| formula | space group | theory | remark | enthalpy of formation [eV/atom] |
|---|---|---|---|---|
| tantalum molybdenum sulfide Ta$_{2}$MoS$_{8}$ | Cmmm, #65 | PBE | - | -0.42 |
| Ni$_{4}$GeSi$_{3}$ | Pm, #6 | LAK | doubtful: it includes the strain energy of another functional's geometry | -0.27 |
| InGaS2 | P-6m2 | r2SCAN+D3(BJ) | - | -0.78 |
| Hf$_{4}$Se$_{3}$S$_{5}$ | P3m1, #156 | PBEsol+D3(BJ) | - | -1.56 |
| monoclinic Fe2MnNiB4 | No. 6 | LDA | - | -0.47 |
| SnSSe | P2/m, #10 | r2SCAN+rVV10 | doubtful: it includes the strain energy of another functional's geometry | -0.50 |
| Cd-Y-Pd compound CdYPd | P$\bar{6}$2m, #189 | PBEsol | - | -0.70 |
| cobalt platinum nickel silicide CoPtNi$_{2}$Si$_{4}$ | Pm, #6 | r2SCAN | doubtful: it includes the strain energy of another functional's geometry | -0.52 |